- Sr2HfMoO6 (P2_1/c): r2SCAN+U F_vib(50 K) 57 meV per atom, F_vib(100 K) 55 meV per atom, F_vib(200 K) 44 meV per atom, F_vib(298 K) 24 meV per atom, F_vib(600 K) -74 meV per atom, F_vib(1000 K) -261 meV per atom
- chalcopyrite-type LiPN2: DFT (r2SCAN) F_vib(50 K) 107 meV per atom, F_vib(100 K) 107 meV per atom, F_vib(200 K) 104 meV per atom, F_vib(298 K) 96 meV per atom, F_vib(600 K) 45 meV per atom, F_vib(1000 K) -72 meV per atom
- Th2N2Se (P-3m1): DFT (r2SCAN) F_vib(50 K) 46 meV per atom, F_vib(100 K) 43 meV per atom, F_vib(200 K) 27 meV per atom, F_vib(298 K) 3 meV per atom, F_vib(600 K) -113 meV per atom, F_vib(1000 K) -324 meV per atom
- scheelite-type sodium periodate (I4_1/a): DFT (r2SCAN) F_vib(50 K) 63 meV per atom, F_vib(100 K) 61 meV per atom, F_vib(200 K) 48 meV per atom, F_vib(298 K) 26 meV per atom, F_vib(600 K) -75 meV per atom, F_vib(1000 K) -264 meV per atom
- C10H10Cl4MnN2 (C2/c): r2SCAN+rVV10 F_vib(50 K) 192 meV per atom, F_vib(100 K) 190 meV per atom, F_vib(200 K) 183 meV per atom, F_vib(298 K) 171 meV per atom, F_vib(600 K) 114 meV per atom, F_vib(1000 K) 0.0 meV per atom
- NdCrOS2 (C2/m): DFT (r2SCAN) F_vib(50 K) 49 meV per atom, F_vib(100 K) 47 meV per atom, F_vib(200 K) 35 meV per atom, F_vib(298 K) 14 meV per atom, F_vib(600 K) -89 meV per atom, F_vib(1000 K) -283 meV per atom
- La3Fe2O10 (C2/m): r2SCAN+U F_vib(50 K) 59 meV per atom, F_vib(100 K) 57 meV per atom, F_vib(200 K) 46 meV per atom, F_vib(298 K) 27 meV per atom, F_vib(600 K) -68 meV per atom, F_vib(1000 K) -250 meV per atom
- Cs2LiVO4 (Cmc2_1): DFT (r2SCAN) F_vib(50 K) 58 meV per atom, F_vib(100 K) 54 meV per atom, F_vib(200 K) 37 meV per atom, F_vib(298 K) 12 meV per atom, F_vib(600 K) -102 meV per atom, F_vib(1000 K) -309 meV per atom